Simulation summary

Within optB88-vdW, Ba2As (space group I4/mmm, tetragonal) (remark: doubtful: it includes the strain energy of another functional's geometry) is found to have a ΔHf of -0.9 eV atom⁻¹.

Within r2SCAN, the neutral tungsten vacancy (V_W) (site 2 of 2) in WIr2Rh (space group Amm2, orthorhombic) (32-atom cell, from the pure elements) is found to have an energy of formation of 2.5 eV.

The (100) surface of CoAu3Cu2Sn6 (space group C2/m, monoclinic) (13.0 Å film) was studied in r2SCAN+rVV10, where its γ_surf equals 1.1 J/m².

Within r2SCAN, a ruthenium dopant on a silicon site (Ru_Si) (4-fold site) in benitoite-type BaSi4O9 (1 in 8) is found to have a substitutional energy of 7.5 eV.

Within r2SCAN+D3(BJ), neutral antisite niobium on the molybdenum sublattice (Nb_Mo) (next to 3 S and 3 Se) in Nb2Mo3S7Se3 (space group Cm, monoclinic) (45-atom cell) is found to have a mean radial displacement of the defect's first coordination shell (positive outward) of 0.039 Å and a maximum displacement of a host atom from its unrelaxed position of 0.050 Å.

Within LDA, a gallium dopant on an aluminum site (Ga_Al) (10-fold site) in τ4-FeAl3Si2 (space group Pbcn, orthorhombic) (1 in 12) is found to have a substitutional energy of 0.2 eV.

Within PBEsol, the neutral silver vacancy (V_Ag) in AuAg (space group P-3m1, trigonal) (36-atom cell, Au-rich) is found to have an energy of formation of 0.8 eV.

The (11-20) surface of Mg6Ir2Ag (space group P-3m1, trigonal) (6.8 Å film) was studied in HISS (remark: doubtful: it includes the strain energy of another functional's geometry), where its γ_surf equals 1.2 J/m².

Within r2SCAN+D3(BJ), a sodium dopant on a zinc site (Na_Zn) in LiNbO3-type ZnGeO3 (space group R3c, rhombohedral) (1 in 8) (remark: doubtful: the moment doesn't fit the electron count, so bands are partly filled on this k-mesh) is found to have a total spin moment ms of the cell of 0.833 μB and a maximum spin magnetic moment on a single atom of 0.058 μB.

La2TiZnBi2O2 (space group P-4m2) was studied in SevenNet-l3i5 (machine-learned potential), where its V/N equals 23 Å³ per atom.

Within r2SCAN+SOC, the neutral antimony vacancy (V_Sb) in Na4Ag2PSb (space group Amm2, orthorhombic) (32-atom cell, from the pure elements) (remark: doubtful: it includes the strain energy of another functional's geometry) is found to have an energy of formation of 2.8 eV.

Within PBEsol, Hf3AlP (space group Cmcm, orthorhombic) is found to have a ΔHf of -0.7 eV atom⁻¹.